First-principles data

Crystal & Symmetry & Case & Method & Remark & Result \\
\hline
Si & - & carbon interstitial complexed with an arsenic substitutional, net spin 1 μB at charge 0 and 0 μB at charge -1 & DFT (r2SCAN) & it has rearranged away from the named sites; such energies were too low in their lab check & vertical luminescence energy for conduction-band electron capture, initial defect charge 0 0.12 eV; vertical photoionization energy for electron emission from charge state -1 0.28 eV; vertical emission energy for radiative hole capture at charge state -1 0.50 eV; optical ionization energy (vertical) for hole detrapping from charge 0 0.65 eV \\
the gas-phase dissociation PbMe⁻ → Pb + CH3⁻ & - & - & ωB97M-V//ωB97X-D3(BJ) & not checked against measurements; an atom's spin-orbit lowering may be too small & dissociation energy D_0 2.14 eV \\
clean TiN(100) surface & - & MoF6 adsorbed on a full inhibitor layer of pyridine (bound by pyridine → C5H4N* + ½ H2; 4.5 per nm²), 1.78 nm² cell & transition-state theory on r2SCAN+rVV10 & not checked against measurements; each molecule is taken to wait as the bound ion; its electronic state is in doubt; the adsorbed precursor is ionized, so this holds only at about one per cell; with estimated vibrations & Arrhenius E_des for intact molecular desorption at 400 °C 2.21 eV; log10 of the prefactor of molecular desorption in s⁻¹ at 400 °C 15.3; decadic logarithm of the molecular desorption rate constant in s⁻¹ at 250 °C -6.0; decadic logarithm of the molecular desorption rate constant in s⁻¹ at 400 °C -1.2; decadic logarithm of the molecular desorption rate constant in s⁻¹ at 550 °C 1.8 \\
polar orthorhombic (Pca21) HfO2 with In on 6.25% of the cation sites and compensating vacancies on 1.56% of the O sites & - & stress-free, one quasi-random Hf30In2O63 cell, lowest unconstrained path found for polarization reversal in 32 formula units & DFT (PBEsol) & not checked against measurements & switching barrier E_b 53.7 meV per formula unit \\
low-density a-InGaZnO₄ (ρ = 5.24 g/cm³) & - & O atom (bonded to 2 Ga and 1 Zn; 3.46 Å from the defect) at interstitial H (charge +1; as a hydroxyl; nearest metals Ga at 2.4 Å, Ga at 2.5 Å, Ga at 2.5 Å, Ga at 2.6 Å and Zn at 2.8 Å) & DFT (r2SCAN) & such values missed their lab check; a learned potential made the glass & oxygen-17 quadrupolar coupling C_Q 5.65 MHz; EFG asymmetry parameter η 0.40 \\
monoclinic HfO₂ & - & hydrogen interstitial complexed with a fluorine-for-oxygen substitution, charge +1, spin 1/2, on the O site with 3 Hf at a mean 2.08 Å, about C1 symmetry, nucleus: F with 3 Hf at 2.15 to 2.26 Å and 1 O at 2.47 Å, part of the defect, 3.9 Å from the atom with the most spin & r2SCAN on HSE06 geometries & this charge is never the stable one; in a test radical the isotropic part was over 25% off the all-electron value & ¹⁹F isotropic hfc constant -0.02 MHz; b(¹⁹F) in A∥ = a + 2b 0.74 MHz \\
bare Cu(111) slab & - & C atom (bonded to H and 2 C; one of 2 alike) of intact adsorbed thiophene, coverage 1.14 per nm² & RPBE ΔSCF on r2SCAN+rVV10 geometries & its lab check passed, but had no case like this & BE(C 1s) relative to the Fermi edge with single-line experimental calibration 284.61 eV \\
gas-phase dissociative electron attachment e⁻ + TaO(OMe)2 → TaO(OMe) + OCH3⁻ & - & - & r2SCAN-D4//ωB97X-D3(BJ) & not checked against measurements & thermochemical threshold E_th(0 K) 3.60 eV \\
glassy Ga₂O₃ & - & Ga atom (with a share of the trapped electrons; neighbours O at 1.85, 1.93, 2.04 and 2.12 Å; nearest metal Ga at 2.48 Å; 2.69 Å from the defect) at interstitial H (charge -1; as a hydroxyl; nearest metals Ga at 2.4 Å, Ga at 2.7 Å, Ga at 3.6 Å, Ga at 3.7 Å and Ga at 3.7 Å) & HSE06 on r2SCAN geometries & such values missed their lab check; a learned potential made the glass; metals trap two of the electrons, and in HSE06 such forms are almost never as stable as charge +1 & NQCC C_Q for Ga-71 -16.8 MHz; EFG asymmetry parameter η 0.86 \\
HF₂⁻-induced Si–Si bond breaking in water at SiF-Si underneath the dimer of the H-passivated Si9 cage mimicking Si(100) & - & 3 further explicit waters, etchant at 1 mol/L, associative path & r2SCAN-D4/SMD//B3LYP-D4 & this method missed its lab check; rough, as its top isn't a saddle; B3LYP-D4 and ωB97M-V disagree, so the saddle may be misplaced & maximum Gibbs energy rise from the reactants or any minimum to a later transition state at 25 °C 70.0 kJ/mol; log10 of the pseudo-first-order Eyring rate constant per bond in s⁻¹ at 25 °C and 1 mol/L etchant 0.5 \\
intermediate in the aqueous oxidation of the Si-Si bond of SiH2(OH)-SiH2BH3⁻ (a cluster model of boron-doped silicon) by H2O2 & - & 3 further explicit waters, etchant at 1 mol/L, multistep oxidation; at this point: adduct & B3LYP-D4/C-PCM & - & length of the Si–Si bond to the leaving group 2.367 angstrom \\
tetragonal GeO₂ & - & nickel-for-germanium substitution, in its lowest form at each charge & DFT (r2SCAN) & the supercell may bias an open shell's anisotropy; not checked against measurements & linear strain dependence of the formation energy under in-plane biaxial tension on (001), defect charge -1, Fermi level pinned at the valence band edge -87 meV/%; ∂E_form/∂ε for [100] uniaxial loading with free lateral relaxation, tensile strain positive, charge -1, Fermi energy at the VBM -23 meV/% \\
bare Ru(0001) slab & - & F atom (bonded to W, and to Ru of the surface; F-W 2.14 Å, F-surface Ru 2.22 Å) of intact adsorbed WF6, coverage 0.99 per nm² & PBEsol ΔSCF on r2SCAN+rVV10 geometries & its lab check passed, but had no case like this & BE(F 1s) relative to the Fermi edge with single-line experimental calibration 683.19 eV \\
Cl⁺ fragment ion production via e⁻ + SnCl₂I → SnClI + Cl⁺ + 2e⁻ in the gas phase & - & - & B2GP-PLYP-D3(BJ)//ωB97X-D3(BJ) & not checked against measurements & thermochemical threshold E_th(0 K) 14.79 eV \\
the aqueous equilibrium [MoO2(C2O4)(H2O)2] ⇌ [MoO2(C2O4)(OH)(H2O)]⁻ + H⁺ & - & ligand, in any protonation state: oxalate & ωB97M-V/C-PCM//B3LYP-D4 with no outer waters and a literature proton hydration energy & the same calculation in ωB97M-V/SMD missed its lab check & pKa (25 °C) -11.0 \\
dissociative ionization of gaseous TaF₅(OH₂) to TaF₅⁺ + H₂O + 2e⁻ by electron impact & - & - & r2SCAN-D4//ωB97X-D3(BJ) & not checked against measurements & thermochemical threshold E_th(0 K) 14.21 eV \\
zinc-blende InAs & F-43m & H on As's site, charge +2, H relaxed off the site, like an interstitial beside a vacancy, no free-carrier scattering, 1e20 defects/cm³ & PBEsol (partly with r2SCAN force constants) + T-matrix and Boltzmann transport & the same calculation in r2SCAN missed its lab check on dopants that give free carriers; the host's gap nearly or wholly closes in this functional & mean phonon-defect scattering rate at 0.5 THz (mass perturbation only) 0.030 ns⁻¹; mean phonon-defect scattering rate at 1 THz (mass perturbation only) 0.65 ns⁻¹; mean phonon-defect scattering rate at 1.5 THz (mass perturbation only) 8.9 ns⁻¹; mean phonon-defect scattering rate at 2 THz (mass perturbation only) 13 ns⁻¹ \\
the reaction CH2C(O)CHC(CH)O* → CH2C(O)CHC(C)O* + H* on Co(0001) & - & - & optB88-vdW//rev-vdW-DF2 & the same calculation in rev-vdW-DF2 missed its lab check & energy barrier for the surface reaction from the adsorbed initial state 0.66 eV \\
Hdmap adsorbed on Ni/Si-terminated NiSi(010) (axes b < a < c) & - & Hdmap: 1-dimethylamino-2-propanol & rev-vdW-DF2 & this method missed its lab check & adsorption energy E_ads (negative = bound) -1.35 eV; energy of formation from CH₄(g), H₂O(g), NH₃(g) and H₂(g) 3.16 eV \\
dissociative electron attachment to gas-phase SbH₂Br yielding SbHBr⁻ + H & - & - & CCSD(T)//ωB97X-D3(BJ) & not checked against measurements & thermochemical threshold E_th(0 K) 0.96 eV \\
4H-SiC & P63mc & F on C's site next to a vacancy of Si, 4H polytype, charge +1, spin 1, on the hexagonal site of Si and the quasi-cubic site of C, about Cs symmetry, nucleus: Si with 4 C at 1.83 to 1.90 Å, 1.83 Å from the atom with the most spin, mean of 2 alike, the higher in isotropic coupling's size of 2 such & DD-PBE0 on HSE06 geometries & - & Voronoi spin population of the atom 0.012 electrons \\
BH₃ + Cl → BH₂ + HCl reaction with all species adsorbed on Mo(321) & - & - & rev-vdW-DF2 & the barrier may be too low, as DFT didn't follow the whole path & B-H separation at the saddle point for the dissociating bond 3.06 angstrom; TS H···Cl distance (bond formation) 1.32 angstrom; ν_imag of the transition state (magnitude, slab frozen) 184 cm^-1; net atomic Bader charges summed over the adsorbate in the transition state -0.74 e; ΔZPE‡ (forward) -0.06 eV \\
amorphous TiO₂ with 4.1×10¹⁴ OH/cm² & - & reaction O-H* + Hf(MeCp)2Me2 → O-Hf(MeCp)2Me* + CH4 (Hf(MeCp)2Me2 = dimethylbis(methylcyclopentadienyl)hafnium), 1.46 nm² cell, gas at 10 Pa & transition-state theory on HSE06-D3(BJ)//r2SCAN+rVV10 & r2SCAN+rVV10 missed its lab check on sticking probabilities; one patch of a glass that a learned potential made & k_B T² d ln k/dT for the reaction from the adsorbed state at 250 °C 0.31 eV; base-10 logarithm of the unimolecular rate constant from the adsorbed state in s⁻¹ at 250 °C 8.8; lg(k_rev/s⁻¹), T = 250 °C -10.6; base-10 logarithm of the reactive sticking coefficient, 250 °C 0.0 \\
Dy-doped, O-deficient tetragonal HfO₂ (P42/nmc) with Dy on 18.8% of cation sites and compensating vacancies on 4.69% of O sites & - & stress-free, one quasi-random Hf26Dy6O61 cell & DFT (r2SCAN) & not checked against measurements; the tetragonal cell is distorted, and is tetragonal only on average; nearer to cubic than to tetragonal & shortest pseudocubic lattice parameter 5.125 angstrom; intermediate axis length of the pseudocubic unit cell 5.133 angstrom; longest pseudocubic lattice constant 5.160 angstrom \\
amorphous Al2O3 with 7.2 OH per nm² & - & reaction O-H* + SiH2Cl2 → O-SiH2Cl* + HCl, 1.11 nm² cell & r2SCAN+rVV10 & not checked against measurements; one patch of a glass that a learned potential made; other bonds change too; the slab has a lower form & reaction energy with the products still adsorbed, referenced to the separated reactants -1.23 eV; overall reaction energy, separated reactants to separated products -0.76 eV; reaction energy for desorption of the gaseous product 0.47 eV \\
Mo2N & I41/amd & free-standing 0.75 nm thick (101) film, 12 atomic layers, both faces Mo-terminated and cut 0.94 Å above the next Mo/N layer & RPBE on rescaled r2SCAN geometries & - & electronic density of states at the Fermi energy, N(E_F) 0.769 states/(eV atom) \\
amorphous indium gallium zinc oxide with an atomic ratio of In:Ga:Zn = 1:1:2 & - & H atom (neighbours Zn at 1.64 Å (which has 3 O), Ga at 2.02 Å (4 O); nearest O at 2.39 and 2.65 Å) at an O vacancy holding one H (charge -1; as H on metal; the missing O was bonded to 1 In, 1 Ga and 2 Zn; nearest metals In at 1.7 Å, In at 2.1 Å, Zn at 2.2 Å, Ga at 2.7 Å and Zn at 3.2 Å) & HSE06 on r2SCAN geometries & such values missed their lab check, which had only other elements; a learned potential made the glass; metals trap two of the electrons, and in HSE06 such forms are almost never as stable as charge +1; includes a lasting rearrangement of the glass & electric quadrupole coupling constant C_Q of the ²H nucleus 0.059 MHz; EFG asymmetry parameter η 0.25 \\
reaction Al(acac)(CH3)2* → Al(CH3)2* + acac* on Rh(111) & - & acac: acetylacetonate & harmonic transition-state theory on rev-vdW-DF2 & this method missed its lab check on barriers & log10 of the site-normalized backward rate constant in s⁻¹ at unit coverages, 300 °C 10.7; log10 of the reactive sticking coefficient at 300 °C 0.0 \\
monoclinic P21/c Hf₀.₇₅Zr₀.₂₅O₂ with 12.5% cation-site Al doping and 3.12% of O sites vacant for charge compensation & - & stress-free, one quasi-random Hf21Zr7Al4O62 cell & DFT (r2SCAN) & not checked against measurements & computed band-gap energy (counting any defect levels) 4.42 eV \\
dissociative electron attachment to gas-phase TiOBr₂ yielding Br⁻ and TiOBr & - & - & CCSD(T)//ωB97X-D3(BJ) & not checked against measurements; some of this molecule's thresholds have a large triples correction & thermochemical threshold E_th(0 K) 0.79 eV \\
an isolated pair of neutral Mo and Sb atoms & - & lowest electronic state found, the interaction energy over the bare nuclei's repulsion & scalar-relativistic r2SCAN & not checked against measurements & screening function φ(1.4 Å) 0.00229; screening function φ(1.5 Å) 0.00163; screening function φ(1.6 Å) 0.00114; screening function φ(1.8 Å) 0.000455; screening function φ(2 Å) 9.8e-05; screening function φ(2.2 Å) -7.39e-05 \\
the aqueous cleavage of the Sc-O bond of Sc(OH)2(H2O)-OSc(OH)2(H2O) (a cluster model of Sc2O3) by HF2⁻ & - & 3 further explicit waters, etchant at 1 mol/L, an alternative to the lowest path found, a path on which the metal first binds the new group & PBE0-D3(BJ)/SMD//B3LYP-D4 & this method missed its lab check; the metal has fewer neighbors than in many solids, so may react far more easily than its film; the metal may hold too few waters; ωB97M-V's barriers on metals are below measured ones; forms with a further bridge, which can be much lower, were left out & maximum Gibbs energy rise from the reactants or any minimum to a later transition state at 25 °C 46.8 kJ/mol \\